tin impurity at the (11-23)[1-100] symmetric tilt boundary in hexagonal close-packed ruthenium, area per solute atom of 0.83 nm² | r2SCAN (remark: only its sign was checked against measurements; the host has moments that may be an artifact) | ΔW_sep per solute atom (Rice-Wang), solute at the most stable site of either fracture surface, negative for embrittlement: -1.78 eV | areal change in separation energy caused by the solute, for the most favorable site on either fracture surface: -0.34 J m⁻²
Ga at the Σ19 (116)[1-10] symmetric tilt grain boundary in bcc Mo, one solute atom per 0.61 nm² | RPBE (remark: only its sign in r2SCAN was checked against measurements) | ΔW_sep per solute atom (Rice-Wang), solute at the most stable site of either fracture surface, negative for embrittlement: -0.84 eV
Fe segregant at the Ti-terminated Mo(110)/TiN(111) coincidence interface, solute coverage 1 atom per 0.98 nm², 14:13 coincidence cell, 0.8° rotation, TiN strained 0.2% and -2.7% | RPBE (remark: the same calculation in r2SCAN missed its lab check; an idealized interface, with no sites tried inside the TiN) | solute-induced change in the work of separation per solute atom in the Rice-Wang model, solute on the TiN side after fracture (negative = embrittling): 0.33 eV
substitutional Mo on Ni sites at the Σ11 (113)[1-10] symmetric tilt grain boundary of fluorite-type NiSi2, area per solute atom of 0.72 nm² | RPBE (remark: not checked against measurements; the cut leaves faces that lie above the crystal's plain ones) | change in ideal work of separation per segregant atom, Rice-Wang thermodynamic model, segregant remaining at its as-fractured site (negative if embrittling): 1.05 eV
nickel substituted for aluminum at the coincidence interface of Al3Sc(111) and oxygen-terminated alpha-quartz SiO2(0001), solute coverage 1 atom per 0.87 nm², 3:4 coincidence cell, 30° rotation, SiO2 strained 1.7% and 1.7% | PBEsol (remark: the same calculation in r2SCAN missed its lab check; an idealized interface, with no sites tried inside the SiO2; the partner has distorted; a lower structure may exist; the conductor would break within itself first; the fracture surfaces are metastable; the bare oxygen-rich face may have a lower form) | solute-induced change in the work of separation per solute atom in the Rice-Wang model, solute on the Al3Sc side after fracture (negative = embrittling): 1.07 eV
C replacing Si at the Ti-terminated TiN(111)/C54 TiSi2(001) coincidence interface, interfacial area of 1.38 nm² per solute, 7:19 surface-cell matching, rotated 4.2°, strains of -3.1% and -3.6% applied to TiN, a the shortest and c the longest lattice axis | RPBE (remark: the same calculation in r2SCAN missed its lab check; an idealized interface, with no sites tried inside the TiN; the host has moments that may be an artifact; the interface was relaxed in a higher electronic state; the fracture surfaces are metastable; the conductor would break within itself first) | solute-induced change in the work of separation per solute atom in the Rice-Wang model, solute on the TiN side after fracture (negative = embrittling): -0.41 eV
Co substituting for W at the (112)[1-10] symmetric tilt grain boundary in C11b WSi2, one solute atom per 0.82 nm² | PBEsol (remark: not checked against measurements) | ΔW_sep per solute atom (Rice-Wang), solute at the most stable site of either fracture surface, negative for embrittlement: -1.35 eV
Pd replacing Al at the (112)[1-10] STGB in θ-CuAl2, area per solute atom of 0.83 nm² | r2SCAN (remark: not checked against measurements; the fracture surfaces are metastable) | ΔW_sep per solute atom (Rice-Wang), solute at the most stable site of either fracture surface, negative for embrittlement: -0.06 eV | areal change in separation energy caused by the solute, for the most favorable site on either fracture surface: -0.01 J m⁻² | energy to transfer the solute from a substitutional site in bulk CuAl2 to its most stable site on either fracture surface: -0.82 eV